{"compound": "CdZnGeS4", "space_group": "I-4", "method": "PET-OMat-S+D3(BJ) (machine-learned potential)", "remark": "without LO-TO splitting", "highest-frequency Γ mode without LO–TO splitting [cm^-1]": 386}
{"compound": "fluorite-type SrBr2", "method": "optB88-vdW", "remark": "without LO-TO splitting", "highest-frequency Γ mode without LO–TO splitting [cm^-1]": 118}
{"compound": "Li3TaO4", "space_group": "C2/m", "method": "GGA-PBEsol", "remark": "without LO-TO splitting", "highest-frequency Γ mode without LO–TO splitting [cm^-1]": 744}
{"compound": "K6O2S", "space_group": "P-31m", "system": "at a pressure of 6 GPa", "method": "r²SCAN", "remark": "without LO-TO splitting", "highest-frequency Γ mode without LO–TO splitting [cm^-1]": 355}
{"compound": "Lu2Si2O7", "space_group": "C2/m", "method": "r²SCAN", "remark": "without LO-TO splitting", "highest-frequency Γ mode without LO–TO splitting [cm^-1]": 1107}
{"compound": "BaNi", "space_group": "P63/mmc", "method": "HSE03", "remark": "without LO-TO splitting", "highest-frequency Γ mode without LO–TO splitting [cm^-1]": 209}
{"compound": "HfSn3SSe7", "space_group": "P3m1", "system": "+2.4% biaxial strain in the (0001) plane, other dimensions held", "method": "r²SCAN+D3(BJ)", "remark": "without LO-TO splitting", "highest-frequency Γ mode without LO–TO splitting [cm^-1]": 302}
{"compound": "HfSnPt2Se8", "space_group": "P2/m", "system": "ε_[100] = +2.4%, uniaxial", "method": "MACE-MPA-0+D3(BJ) (machine-learned potential)", "remark": "without LO-TO splitting", "highest-frequency Γ mode without LO–TO splitting [cm^-1]": 219}
{"compound": "InGa5Sb6", "space_group": "P3m1", "system": "(10-10)-plane biaxial strain: -1%", "method": "PET-OMat-S (machine-learned potential)", "remark": "without LO-TO splitting", "highest-frequency Γ mode without LO–TO splitting [cm^-1]": 210}
{"compound": "TiAg", "space_group": "Pmma", "system": "+2.4% biaxial strain in the (010) plane", "method": "GGA-PBEsol", "remark": "without LO-TO splitting", "highest-frequency Γ mode without LO–TO splitting [cm^-1]": 210}
{"compound": "Ca2AuO2Br", "space_group": "R-3m", "system": "(0001)-plane biaxial strain: -1.5%", "method": "r²SCAN", "remark": "without LO-TO splitting", "highest-frequency Γ mode without LO–TO splitting [cm^-1]": 606}
{"compound": "MgBi2O6", "space_group": "P42/mnm", "system": "+2% uniaxial strain along [001]", "method": "GGA-PBEsol", "remark": "without LO-TO splitting", "highest-frequency Γ mode without LO–TO splitting [cm^-1]": 637}
{"compound": "Ag3PS4", "space_group": "P-43m", "system": "(111)-plane biaxial strain: +1.5%", "method": "GGA-PBEsol", "remark": "without LO-TO splitting", "highest-frequency Γ mode without LO–TO splitting [cm^-1]": 459}
{"compound": "SrPt2ZnMg", "space_group": "I-4m2", "method": "GGA-PBEsol", "remark": "without LO-TO splitting", "highest-frequency Γ mode without LO–TO splitting [cm^-1]": 285}
{"compound": "ordered HgS0.5Te0.5", "space_group": "I-42d", "system": "lattice fixed to that of Cd2STe", "method": "PET-OMAD-S (machine-learned potential)", "remark": "without LO-TO splitting", "highest-frequency Γ mode without LO–TO splitting [cm^-1]": 259}
{"compound": "TiNb2Au9", "space_group": "P-3m1", "method": "r²SCAN", "remark": "without LO-TO splitting", "highest-frequency Γ mode without LO–TO splitting [cm^-1]": 165}